Calculated properties

ilmenite-type magnesium metasilicate
functional: GW (G0W0 from PBE)
computed band gap: 8.82 eV
experiment: MgSiO3 (enstatite, Pbca): band gap 8.8 eV (300 K, normal-incidence specular reflectance)